Computed values

Formula & Symmetry & System & measured & Theory & Remark & Result \\
\hline
La32N31Te & Pm-3m & - & - & DFT-r2SCAN & - & formation energy from the elements -1.50 eV/atom \\
BiSb2Se2 & C2/m & - & - & r2SCAN+D4 & - & volumetric mass density 6.76 g/cm³; decomposition energy ΔE_d (compound minus competing phases) 94 meV per atom \\
antiperovskite Ti3InN(100) & - & - & - & DFT-r2SCAN & on the Ti2N side of (100), next to Ti & r²SCAN co-adsorption energy of adjacent H2O fragments -2.28 eV \\
Pb4GeTe5 & R-3m & - & - & DFT-HSE06 & - & calculated minimum direct band gap 0.99 eV \\
Ta5Co & C2/m & (11-2) surface & - & DFT-r2SCAN & - & surface formation energy 2.66 J m-2 \\
Ca3GaN3 & P21/c & - & - & DFT-HSE06 & - & calculated minimum direct band gap 3.38 eV \\
ordered Hf0.5Ti2.5C2(101) & C2/m & - & - & DFT-r2SCAN & - & work function Φ 4.50 eV \\
Ti6TaRe2 & I4/mmm & - & - & DFT-r2SCAN & - & largest site-resolved magnetic moment 0.81 Bohr magnetons; magnetization 0.00 T; magnitude of the spin polarisation P at the Fermi energy 0.00 %; energetic preference for ferromagnetism over the lowest-lying alternative ordering -19 meV per magnetic atom \\
gamma′-Ni3Al(111) & - & - & - & RPBE & - & oxygen adsorption energy calculated with the RPBE functional -0.056 eV \\
Li2BaSnS4 & I-42m & - & density = 3.52 g/cm³ (tetragonal, calculated from X-ray cell) & r2SCAN+rVV10 & - & volumetric mass density 3.51 g/cm³; decomposition energy ΔE_d (compound minus competing phases) -35 meV per atom; atomization energy per atom 4.12 eV/atom \\
NaZr2(PO4)3 & R-3c & - & - & DFT-r2SCAN & - & G-modulus 50 GPa; modulus of elasticity 127 GPa \\
BiIn3Te4 & I4/mmm & - & - & r2SCAN+rVV10 & - & formation energy from the elements -0.32 eV/atom \\